{"formula": "F_O in low-density a-InGaZnO₄ (4.75 g/cm³)", "case": "at an O site originally bonded to Ga at 1.82 Å, In at 2.06 Å, In at 2.11 Å, Fermi level at the conduction band minimum, against ½F2 and ½O2", "xc": "HSE06 (relaxed in HSE06)", "remark": "a learned potential made the glass; not checked against measurements; one site in one model; the ion has left its site, so it's more like an interstitial near a neutral vacancy", "defect formation energy, q = -1 [eV]": 0.45}
{"formula": "(N₂)_i in a-GaZnO (Ga:Zn = 1:2)", "case": "at a site beside a void where it rests at charge 0 as an N2 molecule, with N bonded to no metal, and N bonded to no metal, Fermi level at the conduction band minimum, against N2 gas", "xc": "DFT-HSE06", "remark": "a learned potential made the glass; not checked against measurements; without dispersion; one site in one model", "defect formation energy, q = 0 [eV]": 0.51}